Calculated properties

formula; symmetry; system; theory; remark; electronic density of states near the Fermi level (within about 0.2 eV) [states/eV per atom]
Nb4FeIr3; I4/mmm; -; r²SCAN-L; -; 1.010
orthorhombic Sn₂Pb₃Si₃; Amm2, #38; +1.5% (001) biaxial strain; LAK; doubtful: the k-mesh, or the interpolation on it, may be too coarse; 0.113